Computed values

B1WC predicts that orthorhombic As3Ga2In (Imm2) has a calculated band-gap energy of 0.83 eV. PBEsol+DMFT gives orthorhombic Al5CoTa2 (Cmmm) (remark: not the ground state) a largest persistent d-electron local moment in the paramagnet of 1.066 μB, a largest instantaneous d-shell moment m_inst of 1.698 μB and a m*/m_band of 1.767. GGA-PBEsol gives Ti5Ga (Cmmm) a compression modulus of 122 GPa. r2SCAN meta-GGA predicts that rhombohedral AlPSeZn (R3m) has a V/N of 21.4 Å³/atom. r2SCAN meta-GGA predicts that orthorhombic C4Mo2NbV (Cmmm) has a ρ of 7.791 g/cm^3, an average nearest-neighbor distance of 2.146 Å, a cell length a of 6.131 Å, a b lattice parameter of 8.682 Å, a lattice constant c of 3.073 Å and a mean bond length between the Mo site and its 6 nearest neighbours of 2.171 Å. HSE06 hybrid DFT predicts that tetragonal AlIn2Ti3 (P4/mmm) (keeping the Sc3In2Al lattice) has a calculated band-gap energy of 0.00 eV. DFT-LDA gives tetragonal CuMgPd2 (P4/mmm) a density of states within about 0.2 eV of the Fermi energy of 0.203 states/eV per atom and an average Fermi velocity of 8.147 10⁵ m/s. GGA-PBEsol predicts that monoclinic As2BRb3 (C2/c) (+3.6% shear deformation between [001] and [010]) has a total energy per atom referenced to zero strain of 0.981 meV/atom and a shear component of the stress tensor of 0.260 GPa. GGA-PBEsol gives K3NaN4Br2 (Cm) a formation energy of -0.77 eV atom⁻¹. SG4 predicts that HfMoN (P4/nmm) has a compression modulus of 277 GPa. GGA-PBEsol gives Zr2CoNi (P21/m) (at 4 GPa) a V/N of 15.5 Å³/atom. HSE06 hybrid DFT gives monoclinic CdHgSe2 (Cm) ((001)-plane biaxial strain: +1.5%, cell clamped out of plane) a calculated lowest direct bandgap of 0.586 eV. PET-OMat-S+D3(BJ) (machine-learned potential) gives rhombohedral Ca2Cl2S (R-3m) a polycrystalline shear modulus in the Voigt-Reuss-Hill approximation of 15.34 GPa, a VRH-averaged elastic modulus E of 38.62 GPa, a c11 of 70.63 GPa, a c12 of 18.77 GPa, a c13 of 13.48 GPa and a c33 of 29.82 GPa. GGA-PBEsol gives rhombohedral AsTeY2 (R-3m) (keeping the Y2PTe lattice) a density of states within about 0.2 eV of the Fermi energy of 0.349 states/eV per atom, an average Fermi velocity of 6.619 10⁵ m/s, a direction-averaged ω_p of 4.284 eV, an intraband plasma frequency ω_p (E ∥ ab) of 4.724 eV, a Drude ħω_p (c-axis component) of 3.231 eV and a ρ_0λ averaged over transport directions of 18.98 10⁻¹⁶ Ω m². HSE06 hybrid DFT gives Pb3SnSTe3 (R3m) (+1% uniaxial strain along [0001]) a calculated lowest direct bandgap of 0.938 eV, a total energy per atom referenced to zero strain of 0.296 meV/atom and a stress along the uniaxial loading direction (positive for tension) of 0.280 GPa. GGA-PBEsol gives trigonal AlN2Sc (P-3m1) a calculated lowest direct bandgap of 1.275 eV.